DFT results

| Compound | Space group | Case | Theory | Remark | Result |
|---|---|---|---|---|---|
| orthorhombic MnHg2Ge2 | Fmmm | - | MACE-MPA-0 (machine-learned potential) | not the ground state | formation enthalpy 0.11 eV per atom |
| RuO4 | C2/c | at 6 GPa | rev-vdW-DF2 | - | theoretical E_g 2.01 eV |
| ordered W0.5Mo0.5S2 | - | 2D sheet, +1% in-plane uniaxial strain perpendicular to the shortest lattice vector | GGA-PBE | - | theoretical E_g 0.00 eV |
| Sn3HfF10 | Pmmm | - | AM05 | - | formation enthalpy -2.84 eV per atom |